Ba3SrBi2 [Immm]
functional: PBE
E$_{form}$: -0.80 eV per atom

V$_2$NbHfTa$_2$C$_4$ [Pm], 1:1 superlattice
functional: r²SCAN
E$_{form}$: -0.67 eV per atom

tungsten ditelluride (WTe$_2$), ultrathin sheet, bilayer, one layer rotated by 180°, Te directly above W
functional: rev-vdW-DF2
lattice parameter a: 3.535 angstrom
average nearest-neighbor distance: 2.735 angstrom
z$_{max}$ − z$_{min}$ of the atomic positions: 10.70 angstrom
distance between the centres of the two layers: 7.053 angstrom

In$_2$SeS, ultrathin sheet, bilayer, parallel stacking, Se over S
functional: HSE06@PBE
calculated band gap E$_g$: 2.02 eV

indium monoselenide (InSe), ultrathin sheet, bilayer, one layer rotated by 180°, Se directly above In
functional: r2SCAN+rVV10
E$_{vac}$ − E$_{CBM}$: 4.42 eV

ZnSnSe$_2$, ultrathin sheet, 2L, parallel orientation, Se eclipsing Se
functional: SCAN
remark: doubtful
E$_{vac}$ − E$_{CBM}$: 5.80 eV

Zn$_2$SeTe [Pmn2$_1$]
functional: PBEsol
harmonic mean of the directional hole effective masses: 0.213 m0

Heusler SnCo$_2$V
functional: LDA
remark: doubtful
near-Fermi-level density of states (DOS, window half-width ≈ 0.4 eV): 1.132 states/eV per atom
electron spin polarization in an energy window around E$_F$: 23.74 %

Zn$_4$Se$_2$TeS [Pm], 1:1 superlattice
functional: SCAN
calculated band gap E$_g$: 1.28 eV

CdHgZn2S4 [P3m1], 1 + 1 superlattice
functional: PBE+D3(BJ)
E$_{form}$: -0.61 eV per atom

WMoS$_2$Te$_2$ [P3m1], 1:1 superlattice
functional: PBE+D3(BJ)
mean atomic volume: 20.3 Å³ per atom

GeSSe, ultrathin sheet, bilayer, parallel stacking, S over Se
functional: PBE+D3(BJ)
bilayer E$_{bind}$ per unit area: 0.224 J m-2

HfZrAlAsTe2 [P-4m2], 2 + 2 superlattice
functional: PBE
calculated band gap E$_g$: 0.00 eV

NbTaLi$_2$O$_6$ [R3], 2:2 superlattice
functional: vdW-DF-C09
mean atomic volume: 10.6 Å³ per atom

TiHfSe$_2$Te$_2$ [P3m1]
functional: r2SCAN+D3(BJ)
mean atomic volume: 26.2 Å³ per atom

B$_2$S$_2$Te, ultrathin sheet, 2L, θ = 180°, S atop S
functional: PBE+D3(BJ)
near-Fermi-level density of states (DOS, window half-width ≈ 0.2 eV): 0.290 states/eV per atom
bilayer E$_{bind}$ per unit area: 0.310 J m-2